Simulation summary

Crystal  Space group  System  Method  Computed bandgap [eV]
Sr4Pd8Bi3Sb  Fmm2  +3% biaxial strain in (010), no Poisson relaxation  r2SCAN meta-GGA  0.00